SrPb3TiVO8 [Amm2] by PET-OMat-S (machine-learned potential) (remark: doubtful: the cell and its end members may not have kept one structure) -> ΔH_mix relative to SrPb3V2O8 (Amm2) and SrPb3Ti2O8 (Amm2) -4.800 meV atom⁻¹